Simulation summary

| formula | space group | case | method | remark | result |
|---|---|---|---|---|---|
| KSbO3-type La₃Ir₃O₁₁ | - | - | DFT (r2SCAN) | the magnetic order is undecided | site magnetic moment (max.) 0.44 Bohr magnetons; net magnetization 0.03 T; spin polarization ratio at the Fermi energy (absolute value) 41 %; energy gain of the FM state over the most stable alternative spin configuration -12 meV per magnetic atom |
| CdZn4S5 | P63mc | (21-30) surface | DFT (r2SCAN) | - | surface energy 0.4 J/m2 |